First-principles data

Ta₂Mo₃VC₃ (P3m1); BEEF-vdW; ΔHf -0.3 eV atom⁻¹
Ir₂RhCu (I4̄m2); r2SCAN; electron-phonon resistivity at 300 K 12 micro-ohm cm
PtNi₅ (Cmmm); PET-OMat-S (machine-learned potential); V/N 12 Å^3/atom
In₂Si₂TeS₅ (Cm); r2SCAN+D3(BJ); ΔHf -0.7 eV atom⁻¹
BeAl₂Te₂Se₂ (P1); r2SCAN; ΔHf -0.7 eV atom⁻¹
Mg₄ZnSe₂Te₃ (R3m); PET-OMat-S (machine-learned potential); bulk modulus B0 38 GPa
HfTeH₂ (R3m); PBEsol (remark: without LO-TO splitting); highest Γ-point phonon frequency 1306 1/cm
PtAg3 (Pm-3m), at 8 GPa; EAM (force field); V/N 15 Å^3/atom
Cu3AgIn2 (P1); r2SCAN; theoretical band-gap energy 0.0 eV
HfNbBN (R3m); r2SCAN; ab-plane electron-phonon resistivity at 300 K 29.79 micro-ohm cm; c-axis electron-phonon resistivity at 300 K 32.21 micro-ohm cm; EPC constant λ 0.803; electronic MFP λe (T = 300 K) 3.653 nm
ZnGa₂Se₂Te₂ (P1); PET-MAD-S 1.6+D3(BJ) (machine-learned potential); ΔHf -0.6 eV atom⁻¹
MgHfZrAg (P4mm); LDA; N(E) within ~0.2 eV of EF 0.580 states/eV per atom; avg. Fermi velocity vF 3.904 10⁵ m/s